Simulation summary

According to r2SCAN+rVV10, benzotriazole adsorbed on SiOCH, modeled as methylated amorphous SiO$_{2}$ with 2.8 Si-CH$_{3}$ and 1.4 OH per nm² (simulation cell cross-section 1.45 nm²) (remark: one patch of a glass that a learned potential made; the slab may have a lower form) has a change in the cell's dipole moment on adsorption (positive if its positive end points outward) of 0.32 e Å, a zero-point correction to the adsorption energy of 0.05 eV and a harmonic entropy of adsorption (250 °C, 1 bar) of -183 J/(mol K).